Computed values

compound; system; functional; remark; stable charge state at EF = VBM of β-Ga2O3 [e]; stable defect charge with Fermi energy at the conduction band bottom of β-Ga2O3 [e]
N on O's site with added H near the interface of amorphous Al2O3 on β-Ga2O3(-201); 3.3 Å into β-Ga2O3 from interface 1; HSE06; "one site in one model; shallow levels aren't counted; the passivant doesn't stay bonded at the defect; includes a wider rearrangement of the stack; a more oxidized form may be more stable; a charge that is stable in HSE06 wasn't tried in r2SCAN"; 6; 0.00